Computed values

| Compound | Symmetry | Case | Method | Remark | Result |
|---|---|---|---|---|---|
| splitting of surface-bound MoI4 into surface-bound MoI3 and one iodine adatom on the (001) face of beta-Mo2N terminated by molybdenum and nitrogen | - | - | harmonic transition-state theory on rev-vdW-DF2 | this method missed its lab check on barriers; the program warned about an electronic state; it probably has a faster way to split; no saddle, as the path falls straight to the products; a reactant or product has no intact minimum; further bonds break past the saddle | log10 of the reverse rate constant in s⁻¹ at 300 °C, per site at unit coverages 10.2 |
| amorphous In-Ga oxide (In:Ga = 2:1) | - | Ga atom (with a share of the trapped electrons; neighbours O at 1.91, 1.94 and 1.95 Å; nearest metal In at 2.72 Å; 3.99 Å from the defect) at an O vacancy holding one H (charge -1; as H on metal; the missing O was bonded to 2 In and 1 Ga; nearest metals Ga at 1.9 Å, In at 2.1 Å, In at 2.3 Å, In at 3.2 Å and Ga at 3.3 Å) | LAK on r2SCAN geometries | such values missed their lab check; a learned potential made the glass; metals trap two of the electrons, and in HSE06 such forms are almost never as stable as charge +1 | ⁷¹Ga NMR quadrupolar coupling parameter C_Q -21.3 MHz; electric field gradient asymmetry parameter 0.75 |
| monoclinic O2Zr | - | Si atom occupying a Zr lattice site (SiZr), 1 x 10^20 uncharged defects per cm³, silicon relaxed away from the ideal site | r2SCAN + T-matrix and Boltzmann transport | this method missed its lab check; the host's anharmonic force constants fit less well than usual | average phonon-defect scattering rate at 1.5 THz due to force-constant changes only 4.4 ns⁻¹; average phonon-defect scattering rate at 2 THz due to force-constant changes only 19 ns⁻¹; average phonon-defect scattering rate at 3 THz due to force-constant changes only 150 ns⁻¹; average phonon-defect scattering rate at 4 THz due to force-constant changes only 140 ns⁻¹; average phonon-defect scattering rate at 6 THz due to force-constant changes only 160 ns⁻¹; average phonon-defect scattering rate at 8 THz due to force-constant changes only 190 ns⁻¹ |
| a-InGaO (In:Ga = 1:1) | - | O atom (bonded to 2 In and 1 Ga; to 2 In and 2 Ga without the defect; 3.01 Å from the defect) at interstitial H (charge +1; as a hydroxyl; nearest metals In at 2.5 Å, Ga at 2.7 Å, In at 2.7 Å, In at 2.8 Å and Ga at 2.9 Å) | HSE06 on r2SCAN geometries | such values missed their lab check; a learned potential made the glass | C_Q(¹⁷O) 3.06 MHz |
| C on N's site with added H near the interface of Si3N4 on the polar faces of GaN | - | in the GaN, 6.0 Å away from interface 2 with Si3N4, nitrogen face (000-1) | HISS | one site in one model; not checked against measurements | E_pass (vs. H2 molecules, EF at GaN midgap, exothermic if negative) -0.25 eV |
| B1 MgO with 8 substitutional Cd on the Mg sublattice per 16-formula-unit supercell | - | single SQS, zero stress, space group P1, pseudocubic axes with a ≤ b ≤ c | PBEsol on r2SCAN+rVV10 geometries | not checked against measurements | average Born effective charge of O along the a axis -2.23 e; average O Born charge Z* parallel to b -2.23 e; mean Z*cc(O) -2.23 e |
| cubic Pt | Fm-3m | Zr_Pt at the 60° 1/2⟨110⟩ dislocation, slip vector 1/2⟨110⟩ on (111), line sense along ⟨110⟩, one defect per 8.3 Å of dislocation length | GGA-PBEsol | the same calculation in r2SCAN missed its lab check in other metals | defect–dislocation binding energy, positive for attraction 0.28 eV |
| one N atom on free-standing monolayer h-BN with a four-atom hole (one N and its three neighbours) whose 6 rim atoms are replaced by O | - | - | HSE06-D3(BJ) on r2SCAN+rVV10 geometries | barely checked against measurements; a lower state that displaces an atom of the sheet isn't counted | adsorption energy at the most favorable site (isolated-atom reference, positive if exothermic) 0.08 eV; deepest-site binding energy relative to ½ N2 (negative if favourable) 4.79 eV; ΔE_trap at the deepest site (relative to a pristine-sheet adatom, negative if trapped) 0.12 eV |
| HfO4Zr | Pc | complex of a W atom occupying a Hf lattice site and an Al atom occupying a Zr lattice site (WHf–AlZr), polar orthorhombic phase, Hf/Zr in alternating (001) planes, q = -3, S = 1, approx. C1 symmetry | PBEsol on HSE06 geometries | - | total net spin on aluminum atoms 0.01 electrons; total net spin on hafnium atoms 0.08 electrons; total net spin on oxygen atoms 0.49 electrons; total net spin on tungsten atoms 1.38 electrons; total net spin on zirconium atoms 0.04 electrons |
| the reaction Si3H8* → SiH3SiHSiH3* + H* on Si-terminated NbSi2(10-12) precovered with 9.1 Cl per nm² | - | 1.53 nm² cell | harmonic transition-state theory on RPBE//rev-vdW-DF2 | the surface itself rearranges; an adsorbed state may be short-lived; it may split as it lands; the layer has a lower arrangement that the search missed; the barrier may be too high, as the path starts above the reactants' lowest state; the layer rearranges into a higher form than its reference, and a lower one may exist; the search may have missed a lower arrangement of the layer; may include a further rebuilding of the surface; the reactant is unbound in this method, so this means little | decadic logarithm of the forward rate coefficient in s⁻¹ at 200 °C -16.7; decadic logarithm of the forward rate coefficient in s⁻¹ at 300 °C -11.8; decadic logarithm of the forward rate coefficient in s⁻¹ at 400 °C -8.3 |
| Ge(110), with one H on each top Ge atom | - | etch step (*Ge)(*GeH)Ge(OH)2 + H2O(g) + H2O(g) → (*GeH)Ge(OH)3 + *GeH + H2O(g) (H2O breaking the Ge-Ge back bond, with a second H2O as the proton's relay; once the site has reacted with 1 H2O), 1.36 nm² cell | transition-state theory on r2SCAN+rVV10 | this method missed its lab check on barriers | log base 10 of the per-second reaction rate constant of the adsorbed species at 25 °C -2.0; log base 10 of the per-second reaction rate constant of the adsorbed species at 250 °C 4.4; log base 10 of the per-second reaction rate constant of the adsorbed species at 600 °C 7.8 |
| rutile GeO2 | - | Pd atom occupying a Ge lattice site (PdGe), charge -1, spin 1/2, about C2h symmetry, nucleus: Ge with 6 O at 1.87 to 1.92 Å, 3.42 Å from the atom with the most spin, mean of 2 alike | HSE | - | nuclear quadrupole coupling constant CQ of ⁷³Ge 13.4 MHz; asymmetry parameter η 0.07; Voronoi spin population of the atom 0.001 electrons |
| low quartz (O2Si) | - | complex of a C atom occupying a Si lattice site and a C atom occupying a Si lattice site (CSi–CSi), lowest-energy configuration for each charge state | HSE | the supercell may bias an open shell's anisotropy; not checked against measurements | lowest principal value of the elastic dipole tensor for q = +1, EF = E_VBM (positive = expansive) -11.4 eV; middle eigenvalue of the elastic dipole tensor, charge state +1, EF at the valence band maximum (positive for lattice expansion) -3.7 eV; largest eigenvalue of the defect force-dipole tensor at charge +1, with the Fermi level at the valence band edge (positive when the defect expands the lattice) 0.3 eV |
| a-InZnO (In:Zn = 1:3) | - | In atom (bonded to 5 O at 2.10 to 2.12 Å), quenched structure 5, no defects | LAK on r2SCAN geometries | such values missed their lab check, which had only other elements; a learned potential made the glass | ¹¹⁵In quadrupolar coupling constant C_Q 175 MHz |
| BF3 adsorbed on bare Ti(0001) | - | coverage 0.84 per nm², intact | r2SCAN+rVV10 | the slab's magnetism is unchecked; the slab's magnetism is probably much exaggerated; at best metastable, as a reacted form is lower in r2SCAN+rVV10; some Bader basins are ill defined | Bader charge on the adsorbate (net, positive for electron loss) -1.24 e |
| gaseous SiMe2(NMe2) | - | name: (dimethylamido)dimethylsilicon | binary-encounter-Bethe (BEB) theory on G0W0 levels//ωB97X-D3(BJ) | this method missed its lab check | maximum total electron-impact ionization cross section 19.0 Å² |
| neutral Re atom interacting with a neutral Tl atom in vacuum | - | lowest potential curve found, separated-atom asymptote set to zero | scalar-relativistic CCSD(T) | not checked against measurements | interaction potential at an internuclear distance of 0.45 Å 7976.0 eV; interaction potential at an internuclear distance of 1 Å 348.4 eV; interaction potential at an internuclear distance of 1.1 Å 222.8 eV |
| β-Ga2O3 | C2/m | complex of a S atom occupying an O lattice site and a Li atom occupying a Ga lattice site (SO–LiGa), charge -1, spin 1/2, on the Ga site with 4 O at a mean 1.84 Å and the O site with 3 Ga at a mean 1.91 Å, about Cs symmetry, nucleus: Ga with 4 O at 1.79 to 1.88 Å, 3.36 Å from the atom with the most spin, mean of 2 alike | HSE | this charge is never the stable one | ⁶⁹Ga nuclear quadrupole coupling eQV_zz/h 23.0 MHz; asymmetry parameter η 0.81; Voronoi spin population of the atom -0.001 electrons; s-orbital spin population in the atom's PAW sphere -0.001 electrons; Np↑ − Np↓ in the atom's PAW sphere -0.001 electrons |
| interfacial Na at coincident Mo(001)/TiN(001) | - | areal solute density 1/0.79 nm⁻², commensurate 8:9 surface cells, θ = 45°, ε(TiN) = -0.7%, -0.7% | r²SCAN | this method missed its lab check; an idealized interface, with no sites tried inside the TiN | effect of solute on work of separation, per solute atom, Rice-Wang (positive = cohesion-enhancing, negative = embrittling), Mo-side fracture surface carrying the solute -2.33 eV; segregation-induced change in ideal work of fracture per unit area, solute ending up on the Mo fracture surface -0.47 J/m2 |
| an O vacancy near the interface of SiO2 on Si(001) (model 3) | - | 5.7 Å into the amorphous SiO2 from interface 1, total charge +1, reaction: Si-H-Si → Si-Si + H on a nearby anion | HISS | one path at one site in one model; not checked against measurements | Ea (forward) 2.76 eV; energy of the transition state relative to the final state 1.88 eV; ΔE_rxn 0.88 eV |
| gas-phase reaction Ta(OH)3I2 + H2O → Ta(OH)4I + HI | - | - | ωB97X-D3(BJ) | - | ΔrS(298 K, 1 bar) -8.8 J/(mol K); zero-point energy correction to the reaction enthalpy -8.9 kJ/mol |
| inverse spinel O4SnZn2 | P4122 | interstitial H (H_i) | DD-RSH-CAM + a hydrogenic model with r2SCAN's band mass | a lower state may be missing; the host's gap may be too wide; this method missed its lab check | trap level Et − Ev (+1/0) 4.75 eV; trap depth Ec − Et (+1/0) 0.03 eV |
| uncovered (0001) face of ruthenium | - | N atom (bonded to H and 2 C, and to Ru of the surface) of intact adsorbed HNEt2, coverage = 0.99/nm2 | r2SCAN on r2SCAN+rVV10 geometries | - | atoms-in-molecules (AIM) charge on N in the ground state -1.12 e; Bader charge on core-ionised N, counting the hole's positive charge -1.20 e; number of electrons gained by the adsorbate on core-hole formation from Bader analysis, which overestimates the charge transfer 0.47 |
| reactant complex of the gas-phase ligand exchange SnCl2 + Si(CH3)3(N(CH3)2) → Sn(N(CH3)2)Cl + SiCl(CH3)3 | - | singlet state | ωB97X-D3(BJ) | - | distance between the Si and Cl atoms that become bonded in the reaction 3.89 Å; bond order (Mayer) of the Si–Cl bond formed on going from reactants to products 0.02 |
| SnGeSeTe in SnS-type monolayer form, Ge and Se up, Sn and Te down | - | polar displacement along the zigzag axis, polar-form lattice | r²SCAN | not checked against measurements; the gap closes away from the polar form, so it's sensitive to the k-mesh | relative energy E_rel with the polar configuration as reference 479.22 meV per 4-atom cell |
| one B atom on free-standing monolayer h-BN with a four-atom hole (one B and its three neighbours) | - | - | RPBE-D3(0) on r2SCAN+rVV10 geometries | r2SCAN+rVV10 missed the one such barrier measured; bonds of the sheet break open; only between two bound sites, not for getting free; leaving the opening costs more; changing places with one of the sheet's atoms may be far easier; partly strain, at r2SCAN+rVV10's lattice constant | through-sheet diffusion barrier measured from the landing position 0.54 eV |
| alpha-Al2O3 | R-3c | Rh atom occupying an Al lattice site (RhAl), defect charge +1, electron spin 1/2, point symmetry ~C1 | DD-PBE0 on HSE06 geometries | - | total net spin on aluminum atoms 0.01 electrons; total net spin on oxygen atoms 0.23 electrons; total net spin on rhodium atoms 0.76 electrons |
| AlN | - | Ca atom occupying an Al lattice site (CaAl), charge 0, spin 1/2, about Cs symmetry, nucleus: Al with 4 N at 1.88 to 1.90 Å, 3.27 Å from the atom with the most spin | DD-PBE0 on HSE06 geometries | - | aluminum-27 nuclear quadrupole coupling eQV_zz/h 1.80 MHz; Voronoi spin population of the atom -0.001 electrons |
| hydroxylated wurtzite ZnO(10-10), with 3.0 terminal OH, 3.0 bridging OH and 3.0 H2O per nm² | - | Mo atom (in F6Mo; bonded to 6 F, and to O of the surface) of reacted MoF6 (turned into F6MoO (with O from the slab, on Zn)), coverage 0.75 per nm² | HSE06 ΔSCF on r2SCAN+rVV10 geometries | its lab check passed, but had no case like this; its calibration, in a metal, may not carry over; other products may be lower; less sure, as electrons probably drifted into a level that the hole pulls down; functionals disagree widely; less sure for a transition metal in a compound | BE(Mo 3d5/2) relative to E_vac of the surface prior to adsorption (single-line experimental calibration) 239.65 eV |
| amorphous InGaZnO4 of low density (4.75 g/cm³) | - | H atom (neighbours In at 1.76 Å (which has 4 O), Zn at 1.93 Å (3 O); nearest O at 2.67 and 2.92 Å) at an O vacancy holding one H (charge 0; as H on metal; the missing O was bonded to 1 In, 1 Ga and 1 Zn; nearest metals In at 2.1 Å, Zn at 2.1 Å, Ga at 3.0 Å, Ga at 3.5 Å and Zn at 3.7 Å) | LAK on r2SCAN geometries | a learned potential made the glass; this form is never the stable one in HSE06 | s-orbital spin population in the atom's PAW sphere 0.001 electrons |
| amorphous 4:1:1 indium-gallium-zinc oxide | - | O atom (bonded to 3 In and 1 Zn; 2.37 Å from the defect) at an O vacancy holding two H (charge 0; as two H on metals; the missing O was bonded to 3 In; nearest metals In at 2.1 Å, In at 2.2 Å, In at 2.2 Å, In at 3.0 Å and In at 3.4 Å) | LAK on r2SCAN geometries | such values missed their lab check; a learned potential made the glass; the sign means little, as η is near 1 | C_Q(¹⁷O) 2.34 MHz |
| initially clean Rh(111) after adsorption of 16.1 N atoms per nm² | - | cell area 0.75 nm² | r2SCAN+rVV10 | a rebuilt layer, which a real surface needn't reach; r2SCAN+rVV10's magnetism here may be an artefact | average net charge from Bader analysis per added N atom coordinated by 4 Rh and located over 0.6 Å lower than at least one of them -0.83 e; average d(N–Rh) (added N bound to 4 Rh, one or more of which sit over 0.6 Å above it) 1.941 Å |